Calculated properties

According to hybrid DFT (HSE06), tetragonal CaFe2C2 (space group I4/mmm, No. 139) has a calculated Eg of 0.00 eV.

According to DFT-PBEsol, tetragonal Ti2Mo2AgCu5 (space group P4mm, No. 99) has an average DOS within approximately ±0.2 eV of the Fermi level of 0.539 states/eV per atom, a spin polarisation in the vicinity of the Fermi level of -2.52 % and a highest spin magnetic moment among all atomic sites of 0.187 μB.

According to DFT (r2SCAN), PbSb2O6 (space group P-31m) has an electron effective mass m* of 0.41 m0.

According to BLYP, rhombohedral IrCo2CuAl4 (space group R-3m, No. 166) (remark: doubtful: it includes the strain energy of another functional's geometry) has a ΔEf of -0.56 eV per atom.

At the r2SCAN+SOC level, rhombohedral Ta5W2 (space group R-3m, No. 166) shows an average DOS within approximately ±0.2 eV of the Fermi level of 0.928 states/eV per atom.

According to DFT (r2SCAN), trigonal CuScSe2 (space group P3m1, No. 156) has an elastic stiffness constant C13 of 48.91 GPa, an elastic stiffness constant C33 of 124.5 GPa, an elastic stiffness constant C44 of 24.84 GPa, a νH of 0.318, a polycrystalline P-wave velocity of 4.736 km/s and a vt (polycrystal) of 2.447 km/s.

At the DFT-PBEsol level, monoclinic AlGaNb2O8 (space group Cm, No. 8) (uniaxial strain ∥ [001]: +1%) shows an E_strain of 0.795 meV atom⁻¹ and a uniaxial normal stress (compression negative) of 2.208 GPa.

At the DFT-PBEsol level, a sheet of Ti4Se3Te5 (at the lattice parameters of Zr4Se3Te5) shows an average DOS within approximately ±0.2 eV of the Fermi level of 0.446 states/eV per atom.